{"compound": "Pb4SnSTe2Se2", "space_group": "C2/m, monoclinic", "method": "DFT-r2SCAN", "formation energy per atom [eV/atom]": -0.52}
{"compound": "Ta2W6NbCr", "space_group": "Amm2", "method": "r2SCAN+rVV10", "formation energy per atom [eV/atom]": 0.00}
{"compound": "Ni5PbAs", "space_group": "P4/mmm, tetragonal", "method": "DFT-HSE06", "formation energy per atom [eV/atom]": -0.10}
{"compound": "Fr8ZrSnTe8", "space_group": "Amm2", "method": "DFT-r2SCAN", "formation energy per atom [eV/atom]": -1.13}
{"compound": "A15 Zr3Au", "space_group": "Pm-3n, cubic", "method": "MACE-MPA-0 (machine-learned potential)", "formation energy per atom [eV/atom]": -0.35}
{"compound": "ordered Mg0.6Hg0.4Se0.2Te0.8", "space_group": "R3m, rhombohedral", "method": "DFT-HSE06", "formation energy per atom [eV/atom]": -0.77}
{"compound": "ZrMo2Si3C6", "space_group": "P3m1, trigonal", "method": "PET-OMat-S (machine-learned potential)", "formation energy per atom [eV/atom]": 0.09}
{"compound": "Zr2PtS6", "space_group": "P-3m1, trigonal", "method": "HSE06+D3(BJ)", "formation energy per atom [eV/atom]": -1.39}
{"compound": "Rb2Ag2HfTe4", "space_group": "C2/m, monoclinic", "method": "DFT-HSE06", "remark": "doubtful: it includes the strain energy of another functional's geometry", "formation energy per atom [eV/atom]": -0.84}
{"compound": "SrRh4P3", "space_group": "P4/mmm, tetragonal", "method": "DFT-HSE06", "remark": "doubtful: it includes the strain energy of another functional's geometry", "formation energy per atom [eV/atom]": -1.08}
{"compound": "NpCuNO", "space_group": "P4/nmm", "method": "DFT-PBEsol", "formation energy per atom [eV/atom]": -1.09}
{"compound": "GeSc2Te4", "space_group": "I-4, tetragonal", "method": "DFT-r2SCAN", "formation energy per atom [eV/atom]": -0.77}